Computed values

[DFT (r2SCAN)] BaAsPN4 (space group Cc, #9): volume = 14.4 Å³ per atom
[DFT (LDA)] wurtzite-derived Zn2PN3: volume = 10.2 Å³ per atom
[DFT (PBEsol)] Zn4GaAl (space group Pmmm): volume = 15.1 Å³ per atom
[DFT (r2SCAN)] Cd4HgSe5 (space group R3m), at 8 GPa: volume = 25.7 Å³ per atom